{"formula": "KBaSCl", "sg": "R3m", "xc": "vdW-DF-cx", "net magnetization [μB/atom]": 0.00}
{"formula": "K4PtH6", "sg": "R-3m", "xc": "r2SCAN", "net magnetization [μB/atom]": 0.00}
{"formula": "orthorhombic BiO4I", "sg": "Pca21, no. 29", "xc": "r2SCAN", "net magnetization [μB/atom]": 0.00}
{"formula": "monoclinic titanium oxide Ti3O5", "sg": "C2/m, no. 12", "xc": "r²SCAN+rVV10", "net magnetization [μB/atom]": 0.00}
{"formula": "tetragonal lanthanum ruthenium phosphide LaRuP", "sg": "I41md, no. 109", "xc": "r2SCAN", "net magnetization [μB/atom]": 0.00}
{"formula": "rhombohedral strontium bismuth oxide SrBiO3", "sg": "R3, no. 146", "xc": "r2SCAN", "net magnetization [μB/atom]": 0.00}
{"formula": "TlTaS2", "sg": "P63/mmc", "xc": "r2SCAN", "net magnetization [μB/atom]": 0.00}
{"formula": "monoclinic Tl4SiS4", "sg": "P21/c, no. 14", "xc": "r²SCAN+rVV10", "net magnetization [μB/atom]": 0.00}